Simulation summary

amorphous Si3N4 bearing 4.3 fluorine atoms and 4.3 NH groups per square nanometer, reaction F* + RuO4 → RuO4F* (bound by one of its O in the place of that F), 10 Pa gas pressure, 1.16 nm² cell by transition-state theory on optB88-vdW//r2SCAN+rVV10 (remark: r2SCAN+rVV10 missed its lab check on sticking probabilities; a higher saddle may lie on the way; its edge-sharing tetrahedra may be unusually reactive; one patch of a glass that a learned potential made; the product can fall back, so it assumes a further step that takes 1 s; the slab has a lower form; with estimated vibrations) → log₁₀ of the net reaction rate per surface site (s⁻¹) at 150 °C, side reactions ignored -23.1, log₁₀ of the net reaction rate per surface site (s⁻¹) at 250 °C, side reactions ignored -21.2, log₁₀ of the net reaction rate per surface site (s⁻¹) at 350 °C, side reactions ignored -19.9, log₁₀ of the net reaction rate per surface site (s⁻¹) at 450 °C, side reactions ignored -19.0
vacant O site in low-density amorphous InGaZnO4 (mass density 4.75 g/cm³), electron chemical potential at the CBM, ½O2 as the reservoir by HISS (remark: a learned potential made the glass; not checked against measurements) → std. dev. over samples of the combined lowest formation energy and long-range migration barrier, charge +2 0.19 eV
surface reaction CH2C(O)O_ads → CHC(O)O_ads + H_ads on single-crystal Rh(111) by harmonic transition-state theory on rev-vdW-DF2 (remark: this method missed its lab check on barriers) → log10 of the forward rate constant in s⁻¹ at 200 °C 6.3, log10 of the forward rate constant in s⁻¹ at 300 °C 7.6, log10 of the forward rate constant in s⁻¹ at 400 °C 8.5, log10(k_rev/s⁻¹) at 300 °C, per site at unit coverages 8.1
amorphous Al2O3 with 7.2 OH per nm², reaction MoCl5 → MoCl4* + Cl* at a full inhibitor layer of 1,3-diisopropylimidazol-2-ylidene (bound by IiPr → IiPr*; 0.9 per nm²), 1.11 nm² cell by optB88-vdW//r2SCAN+rVV10 (remark: not checked against measurements; from a constrained structure, not a true saddle; one patch of a glass that a learned potential made; the slab has a lower form) → transition-state energy relative to the separated reactants -1.01 eV, activation barrier from the adsorbed state 1.20 eV, shift of the transition-state energy by the inhibitor, inhibited less uninhibited surface, each at its best site 0.57 eV